Computed values

## HfCoCuAl (Pmm2)
DFT (PBEsol) results
atomic volume: 14.1 Å³/atom

## La2AgInSb4 (P-4m2, no. 115)
LAK results
atomic volume: 30.0 Å³/atom

## B2 PdMn
DFT (PBEsol) results
remark: not the ground state
magnetic moment per atom: 2.23 μB per atom

## KBiF4 (R-3m, no. 166)
SevenNet-l3i5 (machine-learned potential) results
ΔEf: -2.65 eV atom⁻¹

## ZrSe2, nanosheet, at the lattice parameters of PtSe2
HSE06 hybrid DFT results
calculated Eg: 0.86 eV

## Mn2OS (P2_1/m, no. 11), under biaxial strain of -2.4% in the (100) plane, other dimensions fixed
DFT (PBEsol) results
remark: doubtful
E_strain: 12.07 meV per atom

## ordered SrGa1.5Al2.5 (P2, no. 3)
PBE+D3(BJ) results
density of states within about 0.2 eV of the Fermi energy: 0.227 states/eV per atom

## Zn3Cu5O8 (P4mm)
PBE+D3(BJ) results
largest single-site spin moment (m_max): 0.132 μ_B